PBEsol predicts that tetragonal lanthanum scandium nitride (LaSc3N4) (space group P4/mmm) (remark: without LO-TO splitting) has a highest-frequency Γ mode without LO–TO splitting of 594 cm^-1.

SevenNet-0 (machine-learned potential) predicts that hexagonal Zr2N2Te (space group P63/mmc) (15 GPa) (remark: without LO-TO splitting) has a highest-frequency Γ mode without LO–TO splitting of 521 cm^-1.